A sheet of Ge4I5Br3 was studied in DFT-PBEsol (remark: doubtful: the cell and its end members may not have kept one structure), where its mixing energy relative to isostructural GeI2 and GeBr2 sheets equals 4.038 meV atom⁻¹.